Computed values

We ran HSE06-D3(BJ)//r²SCAN+rVV10 with a ωB97M-V cluster correction on the etch step (*Ge)GeH2F + HF(g) → *GeH + GeH2F2(g) (HF breaking the last Ge-Ge back bond) on H-terminated Ge(111) (one H per surface Ge atom) (1.25 nm² cell) (remark: r2SCAN+rVV10 missed its lab check on barriers) and found that its activation barrier relative to the adsorbed reactants is 1.98 eV, its energy of the transition state with respect to the infinitely separated reactants is 1.61 eV and its transition-state energy relative to the adsorbed products is 1.77 eV.